Simulation summary

wurtzite GaN alloyed with Ca and Si at 8.33% and 8.33% of the cation sites, respectively, (0001) thin film under -2% biaxial strain, one quasirandom Ga40Ca4Si4N48 supercell by r2SCAN+rVV10 -> effective coordination number of N 3.7, mean bond length of N 1.911 Å
Lu-doped wurtzite Ga0.75Sc0.25N with Lu on 8.33% of cation sites, 0 GPa, Ga32Sc12Lu4N48 quasirandom supercell, single configuration by r2SCAN+rVV10 -> effective coordination number of N 3.9, mean bond length of N 1.996 Å
ZB AlN containing 16.7% calcium and 16.7% silicon (cation basis), 0 GPa, Al32Ca8Si8N48 quasirandom supercell, single configuration by r2SCAN+rVV10 -> effective coordination number of N 3.4, mean bond length of N 1.875 Å
Y-doped wurtzite Al0.75Sc0.25N with Y on 16.7% of cation sites, (0001) thin film under -3% biaxial strain, one quasirandom Al28Sc12Y8N48 supercell by r2SCAN+rVV10 -> effective coordination number of N 3.6, mean bond length of N 1.951 Å